## KNa2Au3As2 (R-3m)
SG4 results
formation energy per atom: -0.36 eV atom⁻¹

## (11-20)-oriented ordered Rb0.5K2.5P surface (P3m1, #156), 11.3 Å film
hybrid DFT (HSE06) results
surface energy: 0.24 J/m²

## CoAsS (Pca21), (010) surface, 16.5 Å film
HSEsol results
ionization potential (IP): 5.59 eV

## SrCaU2O8 (P2/m, #10), neutral Vac(U) defect (site 1 of 2), 24-atom cell, from the pure elements
hybrid DFT (HSE06) results
remark: doubtful: it includes the strain energy of another functional's geometry
formation enthalpy: 19.24 eV

## thortveitite-type In2Ge2O7 (C2/m, #12), Nb(In) defect, 1 in 6
DFT (r2SCAN) results
energy of substitution: -0.73 eV

## MgAl2SnO6 (R3, #146)
DFT (r2SCAN) results
incompressibility: 205 GPa

## (010)-oriented PbSn5Se6 surface (C2/m, #12), 19.0 Å film
DFT (PBEsol) results
surface energy: 0.41 J/m²

## Au5Al (P-62m, #189), neutral Vac(Al) defect, 36-atom cell, Au-rich
DFT (r2SCAN) results
remark: doubtful: it includes the strain energy of another functional's geometry
formation enthalpy: 0.37 eV

## Tl5Br4I (C2/m)
DFT (r2SCAN) results
formation energy per atom: -1.02 eV atom⁻¹

## Ca2Pt3PdZn4 (C222, #21), Cu(Zn) defect (site 2 of 3), 1 in 12
N12 results
remark: doubtful: it includes the strain energy of another functional's geometry
energy of substitution: 0.60 eV

## MnTe2 (P-3m1, #164), Ga(Mn) defect, 1 in 9
r²SCAN+rVV10 results
unit-cell edge length a: 3.926 Å
cell parameter along the c axis: 5.939 Å
average distance from the dopant site to its 6 nearest neighbors: 2.785 Å
lattice volume change on a per-atom basis: 0.611 %

## SrBiAs (C2/c), Ba substituting for Sr, 1 in 10
DFT (PBEsol) results
unit-cell edge length a: 4.519 Å
length of lattice vector b: 18.19 Å
cell parameter along the c axis: 4.326 Å
average distance from the dopant site to its 10 nearest neighbors: 3.463 Å
lattice volume change on a per-atom basis: 1.095 %